Simulation summary

## pristine monoclinic ZrO2(-111), C atom (bonded to 3 H and In; C-In 2.19 Å) of intact adsorbed InMe3, areal coverage of 0.75 per square nanometer
r2SCAN ΔSCF on r2SCAN+rVV10 geometries results
remark: not checked against measurements
core-level C 1s binding-energy shift (relative to C bonded to 3 H and In in gaseous InMe3): -0.83 eV
initial-state part of the C 1s shift (relative to C bonded to 3 H and In in gaseous InMe3): 0.41 eV
final-state (screening) part of the C 1s shift (relative to C bonded to 3 H and In in gaseous InMe3): -1.24 eV

## amorphous SiO2 surface with OH at an areal density of 4.1 nm⁻², C atom (in C12H14Hf; bonded to 3 H and C; one of 2 alike) of the adsorbed product of the step O-H* + O-Hf(MeCp)2(OMe)* → (O)2Hf(MeCp)2* + MeOH (earlier: Hf(MeCp)2Me(OMe) binds at O-H and loses Me as CH4), areal coverage of 0.69 per square nanometer
r2SCAN ΔSCF on r2SCAN+rVV10 geometries results
remark: not checked against measurements; one small patch, and a learned potential made the glass; the surface is metastable, as it has a lower form; the product may have lower forms
core-level C 1s binding-energy shift (relative to C bonded to 3 H and C in gaseous Hf(MeCp)2Me(OMe)): 0.17 eV